Simulation summary

With Boltzmann equation in r2SCAN, we obtain for Ba4ZrO6 [R-3c] an off-diagonal share of the lattice thermal conductivity at 300 K from r2SCAN Boltzmann transport of 19.03 %, a max-to-min anisotropy ratio of the phonon thermal conductivity at 300 K from r²SCAN BTE calculations of 1.53, a smallest principal value of the lattice thermal conductivity tensor at 300 K from the Boltzmann transport equation with r²SCAN of 1.76 W/m·K, an average phonon broadening relative to mode frequency at 300 K from the BTE with the r2SCAN functional of 3.30 % and an average κL (r2SCAN, 300 K) of 2.1 W/m·K.